Calculated properties

hafnium zirconium oxide (HfZr3O8) (space group Pmm2, orthorhombic), sheared by +2.25% between the [100] and [010] axes; GGA-PBE (remark: doubtful); hole mass (harmonic mean over directions) 1.553 m_e